Calculated properties

barium metasilicate (space group Pnma) was studied in r2SCAN+rVV10, where its formation energy per atom equals -3.27 eV per atom. As measured, BaSiO3 (P212121) has a formation enthalpy of -1618 kJ/mol (298 K).
Within r2SCAN+rVV10, ReRbBr₅ (space group C2/m) is found to have a formation energy per atom of -0.81 eV per atom.
Within r2SCAN+U, Ni₂Li₅F₁₂ (space group C2) is found to have a formation energy per atom of -2.49 eV per atom.
HfNbSi4 (space group Amm2) was studied in DFT (r2SCAN), where its formation energy per atom equals -0.46 eV per atom.
Within DFT (r2SCAN), AuLuGe (space group F-43m) (no spin) is found to have a formation energy per atom of -0.78 eV per atom.
Within DFT (r2SCAN), HgCu₂S₂ (space group P2₁/c) (no spin) is found to have a formation energy per atom of -0.21 eV per atom.
Within r2SCAN+U, TlNiF4 (space group I41/a) is found to have a formation energy per atom of -1.85 eV per atom.
NiZrP₂ (space group P4/nmm) was studied in DFT (r2SCAN), where its formation energy per atom equals -1.03 eV per atom.